Formula & Case & Method & Remark & Thermochemical threshold at 0 K [eV] \\
\hline
dissociative ionization of gas-phase RhCl(PF3) by electron impact to give Rh(PF3)⁺ + Cl + 2e⁻ & - & ωB97M-V//ωB97X-D3(BJ) & not checked against measurements; a ground state's spin is unsure & 10.86 \\
gas-phase dissociative electron attachment e⁻ + ZnEt(nBu) → Zn(nBu) + C2H5⁻ & - & ωB97M-V//ωB97X-D3(BJ) & not checked against measurements & 3.10 \\
the gas-phase ion-pair formation e⁻ + NiCl(OH) → Ni(OH)⁺ + Cl⁻ + e⁻ & - & PBE0-D3(BJ)//ωB97X-D3(BJ) & not checked against measurements & 9.04 \\
gas-phase dissociative ionization e⁻ + InMe(AsH3) → InMe + AsH3⁺ + 2 e⁻ & - & PBE0-D3(BJ)//ωB97X-D3(BJ) & not checked against measurements & 9.84 \\
gas-phase ion-pair formation e⁻ + SnMe3(NH2) → SnMe3⁺ + NH2⁻ + e⁻ & - & B2GP-PLYP-D3(BJ)//ωB97X-D3(BJ) & not checked against measurements & 8.92 \\
gas-phase dissociative electron attachment e⁻ + MgCp2 → MgCp⁻ + Cp & - & ωB97M-V//ωB97X-D3(BJ) & not checked against measurements & 2.48 \\
dipolar dissociation (DD) channel e⁻ + GeClBr3 → Cl⁻ + [GeBr3]⁺ + e⁻ (gas phase) & - & PBE0-D3(BJ)//ωB97X-D3(BJ) & not checked against measurements & 8.20 \\
gas-phase dissociative electron attachment e⁻ + Cu(CNMe) → Cu + CNMe⁻ (as loosely held pieces) & CNMe: methyl isocyanide & r2SCAN-D4//ωB97X-D3(BJ) & not checked against measurements & 1.23 \\
gas-phase dissociative ionization e⁻ + InMe(dmp) → In(dmp) + CH3⁺ + 2 e⁻ & dmp: 3-dimethylaminopropyl & ωB97M-V//ωB97X-D3(BJ) & not checked against measurements & 11.04 \\
gas-phase dissociative electron attachment e⁻ + BCl2(OEt) → BCl(OEt)⁻ (as loosely held pieces) + Cl & - & ωB97M-V//ωB97X-D3(BJ) & not checked against measurements & 3.96 \\
gas-phase dissociative ionization e⁻ + GaCl2(dmae) → GaCl2 + dmae⁺ (rearranged) + 2 e⁻ & dmae: 2-dimethylaminoethoxo & B2GP-PLYP-D3(BJ)//ωB97X-D3(BJ) & not checked against measurements & 9.74 \\
the gas-phase ion-pair formation e⁻ + guan → (CH3)2CHNCNCH(CH3)2⁺ + NMe2⁻ + e⁻ & parent molecule: the neutral radical of the N,N'-diisopropyl-2-dimethylamidoguanidinato ligand & PBE0-D3(BJ)//ωB97X-D3(BJ) & not checked against measurements & 8.55 \\
gas-phase dissociative electron attachment e⁻ + tmeda → (CH3)2NCH2CH2N(CH2)CH3 + H⁻ & parent molecule: tetramethylethylenediamine & ωB97M-V//ωB97X-D3(BJ) & not checked against measurements & 3.08 \\
gas-phase dissociative electron attachment e⁻ + Mo(EtCp)(NO) → Mo(EtCp)⁻ + NO & - & r2SCAN-D4//ωB97X-D3(BJ) & not checked against measurements; a ground state's spin is unsure & 2.80 \\
the gas-phase dissociative ionization e⁻ + CoBr(CO)2 → CoBr(CO)⁺ + CO + 2 e⁻ & - & ωB97M-V//ωB97X-D3(BJ) & not checked against measurements & 9.53 \\
MoCl5⁺ + NCO⁻ channel in the electron-impact ion-pair dissociation of gas-phase MoCl5(NCO) & - & r2SCAN-D4//ωB97X-D3(BJ) & not checked against measurements & 7.49 \\